Calculated properties

Formula & Space group & Method & Remark & net magnetization [μ_B/atom] \\
\hline
Sc$_{2}$Ag & #62 & r²SCAN & - & 0.00 \\
CaSn2F6 & P3 & r2SCAN+rVV10 & - & 0.00 \\
Mg$_{2}$Ag & #139 & r²SCAN & - & 0.00 \\
CaLaNi3 & Aem2 & r²SCAN & - & 0.00 \\
CaNiGe & #62 & r²SCAN & - & 0.00 \\
MgTi$_{3}$C$_{2}$ & #194 & r²SCAN & - & 0.00 \\
Sr$_{3}$Sn$_{2}$O$_{7}$ & #139 & r²SCAN & - & 0.00 \\
Ca$_{3}$Ni$_{5}$In & #74 & GGA-PBE & - & 0.00 \\
Pa & I4/mmm & r²SCAN & - & 0.00 \\
CsNdHf2O6 & P4/mmm & r²SCAN & 4f moments left out & 0.00 \\
Rh3Ir & Pmma & GGA-PBE & - & 0.00 \\
LiCl·H$_{2}$O & #74 & r²SCAN & - & 0.00 \\
K$_{4}$ZnO$_{3}$ & #9 & r²SCAN & - & 0.00 \\
PbLu$_{3}$V$_{4}$O$_{16}$ & #82 & r²SCAN & - & 0.00 \\
ThNI & P4/nmm & r2SCAN+rVV10 & - & 0.00 \\
AlF3 & Pm-3m & r2SCAN+rVV10 & - & 0.00 \\
CaCo2Si2 & I4/mmm & GGA-PBE & - & 0.00 \\
B2SeS & P2/m & rev-vdW-DF2 & - & 0.00 \\
CsBr$_{2}$F & #123 & r²SCAN & - & 0.00 \\
NaLaO$_{2}$ & #141 & r²SCAN & - & 0.00 \\
AcSi$_{2}$P$_{2}$N$_{7}$ & #31 & r²SCAN & - & 0.00 \\
TlBiO$_{2}$ & #11 & r2SCAN+rVV10 & - & 0.00 \\
Ba$_{2}$CuSi & #63 & r²SCAN & - & 0.00 \\
rock-salt YBi & - & r2SCAN+rVV10 & - & 0.00 \\
NdOS & Cmce & r²SCAN & 4f moments left out & 0.00 \\
TbZrNi$_{2}$Sb$_{2}$ & #160 & r²SCAN & 4f moments left out & 0.00 \\
Rb$_{2}$CaHf$_{11}$N$_{16}$ & #12 & r²SCAN & - & 0.00 \\
Ag$_{3}$PSe$_{4}$ & #31 & r²SCAN & - & 0.00 \\
UNiGa$_{5}$ & #123 & r²SCAN & - & 0.00 \\
Ti4WCuC4 & P-6m2 & r²SCAN & - & 0.00 \\
ScWReO$_{8}$ & #156 & rev-vdW-DF2 & - & 0.00 \\
AgTi$_{2}$TaS$_{6}$ & #156 & r2SCAN+rVV10 & - & 0.00 \\